Task: estimate the r2SCAN result for Y5C3P (space group P2/m, monoclinic).
Answer: E_form -0.70 eV/atom

Q: What does r2SCAN give for CuSiO (space group C2, monoclinic)?
A: The E_form is -1.46 eV/atom.

Q: What does r2SCANh give for ZnInPTe (space group Pmn21, orthorhombic)?
A: The E_form is -0.51 eV/atom.

Task: estimate the r2SCANh result for barium indate (Ba2In2O5) (space group I422, tetragonal).
Answer: E_form -2.18 eV/atom

Q: What does r2SCAN+rVV10 give for In23C40F37 (space group P1, triclinic) (spin-unpolarized)?
A: The E_form is -1.37 eV/atom.

Q: What does r2SCAN give for VFe3Al4 (space group I4/mmm, tetragonal)?
A: The E_form is -0.21 eV/atom.

Task: estimate the r2SCAN result for Co6RhPt (space group P-6m2, hexagonal).
Answer: E_form -0.05 eV/atom

Task: estimate the PBEsol result for La2PdGe2 (space group I41/amd, tetragonal).
Answer: E_form -0.89 eV/atom